Simulation summary

Crystal, Symmetry, Method, Remark, Enthalpy of formation [eV per atom]
Ba8AuN2, C2/m, HSE, -, -0.38
Pd3Pt3NiSn, Amm2, LAK, doubtful: it includes the strain energy of another functional's geometry, -0.14
Ti5Mn4Cu, P4/mmm, r²SCAN, doubtful, -0.14
HfMoN2, P-6m2, GGA-PBEsol, -, -1.11
MgScZr, I4mm, LDA, doubtful: it includes the strain energy of another functional's geometry, -0.02
ordered Ba2IrAl0.25Ga0.75, "R3m, No. 160", PET-OMAD-S (machine-learned potential), -, -0.36
KLuO2, "P63/mmc, No. 194", GGA-PBEsol, -, -2.81
MgZnSi2O6, C2/c, r2SCAN+rVV10, -, -2.82
CoNi2Al4, "C2/m, No. 12", WC, doubtful: it includes the strain energy of another functional's geometry, -0.49
Fe5Pt2PdNi2, "P4mm, No. 99", LAK, doubtful: it includes the strain energy of another functional's geometry, -0.18
BaPbTaNbO6, "I4/mmm, No. 139", r²SCAN, -, -2.71
Cu3AgZn2Si2Te8, "C2, No. 5", SevenNet-l3i5 (machine-learned potential), -, -0.19